Relaxed structures from a DFT study of Re on Sn's site in Zn2SnO4 (P4122)

They can include metastable forms and reference structures, such as a clean host or a free molecule. Learned potentials proposed many of the starting structures, and made any amorphous part.

A periodic cell (O64ReSn15Zn32, charge +3), relaxed in r2SCAN with forces of up to 0.13 eV/Å left:
112
Lattice="6.133 6.133 -8.6148 6.133 -6.133 -8.6148 -6.133 6.133 -8.6148" pbc="T T T"
Zn 4.733 6.119 -23.694
O 6.079 4.573 -23.639
O 4.561 3.205 -21.615
O 4.563 6.074 -21.598
O 7.724 3.211 -21.463
Zn 6.132 4.764 -21.533
Zn 4.568 7.681 -20.461
O 2.929 4.545 -19.462
Sn 7.587 3.073 -19.391
O 6.194 4.556 -19.437
O 6.197 1.565 -19.28
O 9.076 1.579 -19.301
O 2.921 7.736 -19.3
O 3.026 1.618 -19.116
Zn 4.579 4.612 -18.338
O 7.684 0.06 -17.278
O 4.404 0.15 -17.326
O 1.69 2.853 -17.304
O 7.711 2.93 -17.314
O 1.568 6.184 -17.296
O 1.588 9.074 -17.313
O 10.714 0.061 -17.186
Re 3.067 1.377 -17.237
Zn 6.212 1.44 -17.23
Sn 9.199 1.424 -17.232
O 4.444 2.855 -17.161
O 4.562 6.183 -17.169
Sn 3.065 7.559 -17.233
O 1.728 0.15 -17.149
Zn 1.551 4.612 -16.129
Zn 1.578 10.566 -16.042
O 3.109 1.612 -15.356
O 5.996 1.547 -15.196
O -0.064 1.567 -15.183
O 9.323 1.578 -15.163
O 3.211 7.738 -15.165
Sn -1.455 3.074 -15.072
Sn 4.701 3.118 -15.096
O 6.084 4.568 -15.06
Zn -1.377 6.141 -15.081
Zn 4.767 6.158 -15.072
O -0.049 7.7 -15.128
Sn -1.429 9.192 -15.077
O 9.348 -1.582 -14.992
O 3.272 -1.498 -15.011
O 3.2 4.545 -15.004
O -0.063 4.557 -15.026
Zn 4.848 -0.029 -14.947
Zn 7.699 1.546 -13.993
Zn 1.564 7.682 -14.002
Zn 1.449 1.564 -13.947
O 4.573 -2.925 -13.007
O 4.572 -0.053 -12.957
O -1.593 3.21 -13
O 4.534 3.173 -13.05
Zn 6.131 4.719 -12.956
O -1.576 6.076 -12.96
O 4.584 6.055 -12.979
Sn 3.074 -1.432 -12.912
Zn 6.134 -1.414 -12.897
Sn 9.202 -1.434 -12.931
O 1.575 -0.057 -12.889
O 7.68 -0.077 -12.874
O 1.57 3.204 -12.85
Sn 3.063 4.696 -12.92
Zn 0 4.763 -12.929
O 1.569 6.074 -12.866
O 7.73 -2.958 -12.8
O 7.691 3.209 -12.844
Zn -1.451 7.698 -11.901
Zn 4.566 7.676 -11.857
Zn 4.561 1.565 -11.818
O 2.927 -1.569 -10.854
O 2.918 4.552 -10.857
Sn 7.563 -3.018 -10.752
O 6.18 -1.567 -10.792
Zn 1.376 0.006 -10.768
Zn 7.497 0.024 -10.779
Sn 1.43 3.058 -10.773
Sn 7.544 3.063 -10.767
O -3.274 4.633 -10.84
O 0.054 4.571 -10.826
O 6.167 4.563 -10.813
Zn 1.4 6.118 -10.769
O 6.267 -4.587 -10.655
O 0.049 1.566 -10.72
O 2.921 1.577 -10.69
O 6.184 1.567 -10.709
Zn -1.579 4.43 -9.812
Zn 4.545 -1.532 -9.671
Zn 4.542 4.551 -9.675
O 1.569 0.066 -8.683
O 1.573 2.923 -8.707
Zn 6.054 -4.69 -8.618
O 4.564 0.066 -8.551
Zn 0.006 1.365 -8.62
Sn 3.067 1.438 -8.617
Zn 6.127 1.366 -8.612
O 4.553 -3.204 -8.535
O -1.589 2.94 -8.538
O 4.559 2.924 -8.527
Zn 1.588 -1.531 -7.564
Zn 1.591 4.55 -7.56
O -0.052 1.569 -6.525
O 3.211 1.578 -6.543
Sn -1.413 3.065 -6.469
O 3.205 -1.569 -6.381
O -0.037 4.565 -6.426
Zn 1.571 1.566 -5.414
Sn 3.058 -1.431 -4.324
O 1.56 -0.051 -4.276
Zn 1.281 -0.032 -2.283

A periodic cell (O64ReSn15Zn32, charge +1, atomic moments summing to 1.9 μB), relaxed in r2SCAN with forces of up to 0.13 eV/Å left:
112
Lattice="6.133 6.133 -8.6148 6.133 -6.133 -8.6148 -6.133 6.133 -8.6148" pbc="T T T"
Zn 4.749 6.13 -23.695
O 6.074 4.572 -23.643
O 4.556 3.204 -21.621
O 4.566 6.076 -21.599
O 7.71 3.203 -21.455
Zn 6.132 4.761 -21.536
Zn 4.573 7.687 -20.46
O 2.928 4.553 -19.475
Sn 7.565 3.069 -19.385
O 6.187 4.562 -19.433
O 2.933 1.555 -19.269
O 6.182 1.566 -19.291
O 9.059 1.577 -19.298
O 2.925 7.72 -19.303
Zn 4.568 4.591 -18.322
O 7.696 0.051 -17.281
O 1.681 2.903 -17.307
O 7.707 2.924 -17.312
O 1.571 6.192 -17.288
O 1.583 9.081 -17.313
O 1.662 0.124 -17.231
O 4.469 0.124 -17.237
O 10.705 0.051 -17.184
Re 3.065 1.435 -17.235
Zn 6.167 1.384 -17.223
Sn 9.202 1.426 -17.23
O 4.449 2.903 -17.158
O 4.56 6.192 -17.177
Sn 3.064 7.573 -17.235
Zn 1.562 4.592 -16.144
Zn 1.564 10.685 -16.121
O -0.048 1.566 -15.173
O 3.2 1.554 -15.199
O 6.051 1.56 -15.173
O 9.338 1.576 -15.163
O 3.209 7.721 -15.165
Sn -1.434 3.066 -15.083
Sn 4.684 3.071 -15.069
Zn -1.376 6.134 -15.081
Zn 4.754 6.137 -15.076
O -0.054 7.697 -15.135
Sn -1.429 9.194 -15.08
O 3.221 -1.557 -14.995
O 9.343 -1.582 -14.997
O 6.063 -1.547 -15.038
Zn 4.744 0.004 -15.035
O -0.058 4.562 -15.03
O 3.202 4.553 -14.993
O 6.063 4.556 -15.04
Zn 1.548 1.557 -14.004
Zn 7.688 1.559 -14.009
Zn 1.561 7.687 -14.005
O 4.561 -2.925 -13.004
O 4.565 -0.058 -12.962
O -1.579 3.203 -13.012
O 4.551 3.196 -13.008
O -1.567 6.074 -12.973
O 4.57 6.074 -12.972
Sn 3.064 -1.435 -12.914
Zn 6.133 -1.375 -12.92
Sn 9.199 -1.43 -12.932
O 1.567 -0.058 -12.877
O 7.694 -0.059 -12.878
Sn 3.067 4.701 -12.921
Zn 0 4.761 -12.927
Zn 6.131 4.756 -12.93
O 1.567 6.076 -12.866
O 7.713 -2.935 -12.841
O 1.576 3.205 -12.844
O 7.702 3.208 -12.845
Zn 4.568 1.557 -11.828
Zn -1.547 7.689 -11.846
O -3.224 4.575 -10.855
O 2.923 4.551 -10.855
Sn 7.581 -3.064 -10.78
O 2.924 -1.579 -10.85
O 6.203 -1.577 -10.811
Zn 1.375 0 -10.769
Zn 7.511 0.004 -10.774
Sn 1.426 3.062 -10.771
Sn 7.559 3.065 -10.77
O 0.056 4.572 -10.821
O 6.202 4.583 -10.812
Zn 1.383 6.129 -10.771
O 6.212 -4.573 -10.678
O 0.054 1.563 -10.715
O 2.92 1.576 -10.685
O 6.192 1.566 -10.712
Zn 4.571 -1.551 -9.696
Zn -1.567 4.55 -9.729
Zn 4.569 4.56 -9.698
O 1.567 0.057 -8.671
O 1.575 2.922 -8.701
Zn 6.099 -4.745 -8.627
O 4.566 0.056 -8.564
Zn 0.002 1.368 -8.617
Sn 3.068 1.431 -8.615
Zn 6.131 1.369 -8.616
O 4.56 -3.208 -8.541
O -1.584 2.946 -8.535
O 4.558 2.923 -8.535
Zn 1.563 -1.551 -7.539
Zn 1.563 4.559 -7.538
O -0.061 1.567 -6.522
O 3.211 1.575 -6.547
Sn -1.425 3.069 -6.462
O 3.209 -1.58 -6.384
Zn 1.563 1.559 -5.404
Sn 3.067 -1.433 -4.32
O 1.565 -0.059 -4.273
Zn -1.557 1.558 -3.225
Zn 1.383 0.004 -2.2

A periodic cell (O64ReSn15Zn32, charge -1), relaxed in r2SCAN with forces of up to 0.42 eV/Å left:
112
Lattice="6.133 6.133 -8.6148 6.133 -6.133 -8.6148 -6.133 6.133 -8.6148" pbc="T T T"
Zn 4.76 6.134 -23.697
O 6.082 4.573 -23.644
O 4.559 3.205 -21.622
O 4.569 6.079 -21.604
O 7.703 3.204 -21.45
Zn 6.132 4.763 -21.538
Zn 4.571 7.688 -20.46
O 2.936 4.568 -19.478
Sn 7.554 3.063 -19.377
O 6.185 4.567 -19.436
O 2.892 1.556 -19.328
O 6.171 1.565 -19.305
O 9.051 1.576 -19.303
O 2.925 7.714 -19.301
Zn 4.563 4.571 -18.311
O 1.634 0.075 -17.301
O 7.693 0.053 -17.287
O 1.66 2.927 -17.324
O 7.703 2.925 -17.308
O 1.571 6.189 -17.287
O 1.582 9.074 -17.315
O 4.494 0.077 -17.17
O 10.702 0.054 -17.178
Zn 0.014 1.364 -17.237
Re 3.068 1.445 -17.231
Zn 6.12 1.366 -17.227
Sn 9.197 1.427 -17.235
O 4.563 6.189 -17.177
Sn 3.068 7.569 -17.23
O 4.476 2.93 -17.14
Zn 1.572 4.571 -16.153
Zn 7.685 4.575 -16.145
O -0.04 1.564 -15.161
O 6.081 1.557 -15.166
O 9.347 1.577 -15.166
O 3.205 7.715 -15.16
Zn 4.725 0.014 -15.061
O 3.241 1.56 -15.136
Sn -1.42 3.065 -15.084
Sn 4.689 3.057 -15.06
Zn -1.375 6.131 -15.081
Zn 4.749 6.129 -15.075
O -0.054 7.696 -15.139
Sn -1.422 9.202 -15.078
O 3.201 -1.583 -14.986
O 6.063 -1.554 -15.027
O 9.343 -1.578 -15
O -0.051 4.568 -15.03
O 3.196 4.572 -14.984
O 6.066 4.565 -15.023
Zn 1.586 1.557 -14.026
Zn 7.69 1.559 -14.017
Zn 1.56 7.69 -14.003
O 4.555 -2.93 -13.002
O 4.568 -0.061 -12.96
O -1.571 3.201 -13.013
O 4.558 3.212 -12.984
O -1.565 6.077 -12.981
O 4.565 6.082 -12.972
O 7.706 -2.923 -12.866
Sn 3.066 -1.432 -12.918
Zn 6.135 -1.37 -12.923
Sn 9.196 -1.429 -12.928
O 1.563 -0.055 -12.871
O 7.699 -0.051 -12.878
O 7.709 3.202 -12.851
Sn 3.066 4.702 -12.918
Zn -0.001 4.762 -12.926
Zn 6.13 4.762 -12.924
O 1.562 6.081 -12.861
O 1.57 3.204 -12.845
Zn 4.573 1.56 -11.836
Zn -1.587 7.688 -11.825
O -3.2 4.547 -10.865
Sn 7.575 -3.077 -10.789
O 2.919 -1.581 -10.848
O 6.198 -1.57 -10.826
Zn 1.375 -0.001 -10.77
Zn 7.516 -0.007 -10.774
Sn 1.425 3.069 -10.774
Sn 7.561 3.071 -10.778
O 0.051 4.572 -10.822
O 2.921 4.558 -10.847
O 6.198 4.578 -10.824
Zn 1.372 6.135 -10.768
O 6.184 -4.575 -10.685
O 0.054 1.564 -10.711
O 2.92 1.578 -10.688
O 6.196 1.562 -10.711
Zn 4.578 -1.56 -9.703
Zn -1.57 4.588 -9.701
Zn 4.577 4.572 -9.701
O 1.564 0.054 -8.67
O 1.574 2.926 -8.699
O 4.567 0.054 -8.565
Zn -0.003 1.368 -8.615
Sn 3.065 1.428 -8.621
Zn 6.136 1.368 -8.619
O 4.562 -3.21 -8.54
O -1.581 2.941 -8.537
O 4.557 2.925 -8.537
Zn -4.563 4.591 -7.537
Zn 1.553 4.573 -7.533
O 3.213 1.578 -6.551
O -0.063 1.565 -6.524
Sn -1.43 3.071 -6.462
O 3.212 -1.581 -6.388
Zn 1.56 1.558 -5.399
Sn 3.066 -1.435 -4.318
O 1.564 -0.062 -4.275
Zn -1.557 1.559 -3.218
Zn 1.404 0.01 -2.174

A periodic cell (O64ReSn15Zn32, charge -1, atomic moments summing to 3.6 μB), relaxed in r2SCAN:
112
Lattice="6.133 6.133 -8.6148 6.133 -6.133 -8.6148 -6.133 6.133 -8.6148" pbc="T T T"
Zn 4.754 6.132 -23.695
O 6.081 4.572 -23.642
O 4.558 3.203 -21.62
O 4.567 6.076 -21.597
O 7.708 3.205 -21.457
Zn 6.134 4.763 -21.539
Zn 4.572 7.689 -20.459
O 2.927 4.556 -19.471
Sn 7.56 3.067 -19.384
O 6.188 4.569 -19.441
O 2.93 1.572 -19.275
O 6.189 1.562 -19.324
O 9.059 1.577 -19.303
O 2.924 7.71 -19.305
Zn 4.569 4.574 -18.312
O 1.605 0.08 -17.282
O 7.695 0.056 -17.286
O 1.591 2.926 -17.315
O 7.708 2.927 -17.313
O 1.567 6.189 -17.287
O 1.577 9.067 -17.314
O 4.527 0.079 -17.184
O 10.703 0.056 -17.179
Zn 0.011 1.368 -17.228
Zn 6.121 1.368 -17.235
Sn 9.199 1.43 -17.232
Re 3.066 1.463 -17.233
O 4.564 6.189 -17.177
Sn 3.065 7.568 -17.233
O 4.541 2.925 -17.15
Zn 1.562 4.574 -16.152
O 3.202 1.572 -15.19
O 9.339 1.577 -15.162
O 3.209 7.711 -15.161
Zn 4.734 -0.002 -15.086
O -0.056 1.562 -15.141
O 6.066 1.556 -15.143
Sn -1.429 3.066 -15.082
Sn 4.702 3.066 -15.078
Zn -1.378 6.133 -15.079
Zn 4.752 6.131 -15.079
O -0.056 7.695 -15.136
Sn -1.424 9.201 -15.079
O 3.21 -1.577 -14.994
O 6.072 -1.559 -15.026
O 9.341 -1.578 -14.997
O -0.057 4.569 -15.024
O 3.205 4.556 -14.994
O 6.074 4.568 -15.022
Zn 1.563 1.558 -14.014
Zn 7.687 1.558 -14.01
Zn 1.56 7.69 -14.006
O 4.559 -2.929 -13.004
O 4.563 -0.054 -12.981
O -1.577 3.205 -13.009
O 4.553 3.201 -13.007
O -1.568 6.079 -12.976
O 4.566 6.076 -12.977
Sn 3.066 -1.433 -12.923
Zn 6.131 -1.367 -12.926
Sn 9.199 -1.434 -12.926
O 1.567 -0.054 -12.874
O 7.699 -0.057 -12.873
Sn 3.065 4.699 -12.924
Zn -0.002 4.763 -12.924
Zn 6.133 4.766 -12.922
O 1.565 6.077 -12.869
O 7.711 -2.932 -12.843
O 1.573 3.204 -12.845
O 7.705 3.205 -12.846
Zn 4.57 1.556 -11.841
Zn -1.563 7.69 -11.835
O 2.924 -1.577 -10.853
O -3.21 4.556 -10.856
O 2.923 4.555 -10.853
Sn 7.563 -3.067 -10.772
O 6.19 -1.566 -10.828
Zn 1.377 -0.001 -10.772
Zn 7.513 -0.002 -10.772
Sn 1.424 3.067 -10.772
Sn 7.559 3.065 -10.773
O 0.051 4.571 -10.823
O 6.194 4.574 -10.824
Zn 1.378 6.131 -10.771
O 6.199 -4.577 -10.707
O 0.055 1.562 -10.714
O 2.922 1.577 -10.688
O 6.189 1.56 -10.715
Zn 4.572 -1.559 -9.699
Zn -1.57 4.587 -9.692
Zn 4.573 4.573 -9.699
O 1.565 0.055 -8.672
O 1.575 2.927 -8.699
O 4.566 0.055 -8.564
Zn -0.001 1.369 -8.617
Sn 3.066 1.431 -8.618
Zn 6.133 1.369 -8.617
O 4.558 -3.207 -8.538
O -1.577 2.933 -8.536
O 4.558 2.926 -8.537
Zn 1.559 -1.558 -7.537
Zn -4.564 4.59 -7.542
Zn 1.559 4.574 -7.536
O -0.057 1.561 -6.52
O 3.21 1.577 -6.548
Sn -1.426 3.066 -6.462
O 3.208 -1.577 -6.382
Zn 1.562 1.557 -5.394
Sn 3.066 -1.433 -4.312
O 1.569 -0.054 -4.255
Zn -1.555 1.556 -3.224
Zn 1.398 -0.003 -2.149

A periodic cell (O64ReSn15Zn32, atomic moments summing to 2.9 μB), relaxed in r2SCAN with forces of up to 0.12 eV/Å left:
112
Lattice="6.133 6.133 -8.6148 6.133 -6.133 -8.6148 -6.133 6.133 -8.6148" pbc="T T T"
Zn 4.753 6.132 -23.695
O 6.078 4.57 -23.643
O 4.556 3.202 -21.622
O 4.565 6.074 -21.595
O 7.709 3.205 -21.456
Zn 6.134 4.762 -21.54
Zn 4.574 7.689 -20.46
O 2.928 4.554 -19.472
Sn 7.563 3.066 -19.385
O 6.191 4.567 -19.44
O 2.928 1.573 -19.276
O 6.191 1.564 -19.327
O 9.059 1.578 -19.302
O 2.925 7.711 -19.303
Zn 4.571 4.574 -18.311
O 1.604 0.08 -17.282
O 7.697 0.059 -17.285
O 1.59 2.927 -17.317
O 7.71 2.928 -17.315
O 1.569 6.192 -17.285
O 1.579 9.067 -17.316
O 4.528 0.08 -17.183
O 10.701 0.058 -17.18
Zn 0.011 1.369 -17.229
Zn 6.121 1.37 -17.234
Sn 9.199 1.433 -17.232
Re 3.066 1.462 -17.232
O 4.563 6.192 -17.179
Sn 3.066 7.57 -17.233
O 4.542 2.927 -17.148
Zn 1.56 4.574 -16.153
O 3.204 1.573 -15.189
O 9.339 1.578 -15.163
O 3.207 7.712 -15.163
Zn 4.734 -0.001 -15.086
O -0.058 1.564 -15.138
O 6.067 1.558 -15.139
Sn -1.431 3.066 -15.081
Sn 4.702 3.066 -15.077
Zn -1.38 6.133 -15.078
Zn 4.751 6.131 -15.078
O -0.059 7.697 -15.134
Sn -1.428 9.201 -15.079
O 3.208 -1.579 -14.993
O 6.069 -1.562 -15.027
O 9.34 -1.579 -14.996
O -0.06 4.568 -15.025
O 3.204 4.554 -14.992
O 6.072 4.568 -15.023
Zn 1.563 1.557 -14.014
Zn 7.688 1.557 -14.009
Zn 1.559 7.69 -14.005
O 4.556 -2.929 -13.007
O 4.561 -0.057 -12.979
O -1.578 3.204 -13.01
O 4.551 3.202 -13.008
O -1.57 6.076 -12.974
O 4.563 6.074 -12.976
Sn 3.066 -1.435 -12.922
Zn 6.131 -1.368 -12.926
Sn 9.199 -1.436 -12.927
O 1.569 -0.057 -12.876
O 7.701 -0.059 -12.875
Sn 3.064 4.697 -12.922
Zn -0.003 4.762 -12.924
Zn 6.133 4.765 -12.922
O 1.566 6.074 -12.871
O 7.712 -2.931 -12.842
O 1.575 3.203 -12.844
O 7.707 3.205 -12.844
Zn 4.572 1.555 -11.843
Zn -1.563 7.689 -11.835
O 2.925 -1.578 -10.854
O -3.209 4.554 -10.858
O 2.924 4.554 -10.854
Sn 7.563 -3.066 -10.773
O 6.192 -1.565 -10.827
Zn 1.378 -0.001 -10.772
Zn 7.514 -0.002 -10.772
Sn 1.427 3.068 -10.772
Sn 7.562 3.064 -10.773
O 0.054 4.569 -10.822
O 6.196 4.571 -10.823
Zn 1.378 6.132 -10.771
O 6.199 -4.575 -10.71
O 0.059 1.563 -10.716
O 2.923 1.579 -10.687
O 6.192 1.562 -10.717
Zn 4.574 -1.558 -9.698
Zn -1.568 4.589 -9.691
Zn 4.574 4.575 -9.698
O 1.567 0.058 -8.67
O 1.576 2.928 -8.701
O 4.564 0.058 -8.566
Zn -0.001 1.37 -8.617
Sn 3.066 1.434 -8.618
Zn 6.134 1.37 -8.617
O 4.556 -3.205 -8.536
O -1.579 2.932 -8.534
O 4.557 2.927 -8.535
Zn 1.558 -1.557 -7.537
Zn -4.565 4.591 -7.543
Zn 1.557 4.576 -7.537
O -0.06 1.562 -6.518
O 3.209 1.579 -6.549
Sn -1.429 3.065 -6.462
O 3.207 -1.578 -6.381
Zn 1.561 1.556 -5.392
Sn 3.065 -1.436 -4.313
O 1.57 -0.057 -4.257
Zn -1.555 1.555 -3.226
Zn 1.398 -0.002 -2.15

A periodic cell (O64ReSn15Zn32, charge +2, atomic moments summing to 1 μB), relaxed in r2SCAN with forces of up to 0.33 eV/Å left:
112
Lattice="6.133 6.133 -8.6148 6.133 -6.133 -8.6148 -6.133 6.133 -8.6148" pbc="T T T"
Zn 4.744 6.123 -23.698
O 6.076 4.567 -23.642
O 4.562 3.204 -21.62
O 4.566 6.074 -21.602
O 7.721 3.205 -21.458
Zn 6.134 4.761 -21.536
Zn 4.573 7.683 -20.463
O 2.926 4.556 -19.472
Sn 7.587 3.067 -19.388
O 6.193 4.551 -19.437
O 6.209 1.558 -19.288
O 9.08 1.574 -19.3
O 2.924 7.73 -19.304
O 3.039 1.632 -19.179
Zn 4.573 4.591 -18.332
O 7.698 0.047 -17.281
O 4.445 0.114 -17.274
O 1.668 2.884 -17.308
O 7.708 2.925 -17.314
O 1.572 6.184 -17.295
O 1.584 9.068 -17.317
O 10.713 0.059 -17.189
Re 3.044 1.392 -17.249
Zn 6.183 1.395 -17.233
Sn 9.197 1.426 -17.231
O 4.432 2.869 -17.169
O 4.563 6.182 -17.179
Sn 3.07 7.565 -17.236
O 1.727 0.12 -17.132
Zn 1.56 4.596 -16.135
Zn 1.576 10.588 -16.061
O 3.143 1.604 -15.276
O -0.062 1.567 -15.182
O 6.028 1.552 -15.188
O 9.329 1.575 -15.165
O 3.211 7.721 -15.168
Sn -1.45 3.069 -15.075
Sn 4.686 3.081 -15.088
O 6.07 4.552 -15.06
Zn -1.373 6.136 -15.083
Zn 4.765 6.142 -15.078
O -0.049 7.698 -15.131
Sn -1.433 9.19 -15.078
O 9.345 -1.583 -14.997
O 3.25 -1.537 -15
Zn 4.785 -0.01 -15.021
O 3.208 4.549 -15.001
O -0.06 4.557 -15.027
Zn 1.507 1.562 -13.989
Zn 7.687 1.557 -14.007
Zn 1.566 7.682 -14.002
O 4.575 -2.927 -13.007
O 4.568 -0.053 -12.977
O -1.586 3.206 -13.005
O 4.545 3.18 -13.035
Zn 6.131 4.72 -12.957
O -1.57 6.073 -12.967
O 4.584 6.058 -12.975
Sn 3.074 -1.438 -12.916
Zn 6.135 -1.39 -12.92
Sn 9.203 -1.435 -12.937
O 1.575 -0.06 -12.891
O 7.691 -0.066 -12.88
Sn 3.069 4.693 -12.922
Zn 0.004 4.758 -12.927
O 1.574 6.07 -12.868
O 7.726 -2.95 -12.816
O 1.575 3.202 -12.849
O 7.695 3.212 -12.843
Zn -1.471 7.693 -11.879
Zn 4.576 7.682 -11.855
Zn 4.565 1.559 -11.83
O 2.929 -1.571 -10.855
O 2.921 4.545 -10.859
Sn 7.575 -3.035 -10.768
O 6.189 -1.572 -10.809
Zn 1.376 -0.001 -10.773
Zn 7.503 0.017 -10.781
Sn 1.427 3.054 -10.775
Sn 7.552 3.063 -10.771
O -3.266 4.625 -10.848
O 0.052 4.565 -10.825
O 6.176 4.565 -10.811
Zn 1.399 6.112 -10.77
O 6.259 -4.594 -10.665
O 0.052 1.558 -10.719
O 2.923 1.571 -10.691
O 6.187 1.565 -10.714
Zn -1.578 4.514 -9.76
Zn 4.559 -1.539 -9.686
Zn 4.548 4.552 -9.682
O 1.57 0.061 -8.679
O 1.574 2.917 -8.709
Zn 6.067 -4.696 -8.62
O 4.567 0.061 -8.559
Zn 0.003 1.365 -8.621
Sn 3.068 1.435 -8.619
Zn 6.131 1.366 -8.615
O 4.552 -3.2 -8.537
O -1.586 2.943 -8.54
O 4.56 2.921 -8.53
Zn 1.577 -1.542 -7.555
Zn 1.575 4.547 -7.55
O -0.052 1.563 -6.525
O 3.21 1.571 -6.547
Sn -1.419 3.06 -6.468
O 3.207 -1.572 -6.382
O -0.055 4.573 -6.427
Zn 1.569 1.564 -5.412
Sn 3.064 -1.437 -4.322
O 1.564 -0.056 -4.278
Zn 1.309 -0.029 -2.266
